Compound  Symmetry  Method  Cell volume per atom [Å^3/atom]
MgNi  Fd-3m  r2SCAN  14.8